Computed values

formula & space group & case & functional & result \\
\hline
AuBr (aurous bromide) & P4₂/ncm, tetragonal & uniaxial strain ∥ [100]: +2%, transverse dimensions constant & HSE06@PBE & theoretical VBM–CBM gap 2.5 eV \\
RbC₈ (rubidium graphite) & P6/mmm, hexagonal & +1% [0001] uniaxial strain & SevenNet-l3i5 (machine-learned potential) & volume 14 A^3/atom \\